Computed values

crystal  symmetry  case  theory  energy at which optical absorption first reaches 10 per micrometre [eV]  power reflection coefficient at 589 nm [%]  refractive index at 589 nm  k (589 nm)  refractive index at 193 nm  k (193 nm)
Al2B6N5P3  P3m1  +2% uniaxial strain along [1-100], other dimensions held  r²SCAN0  5.075  17.80  2.459  0.000  3.140  0.564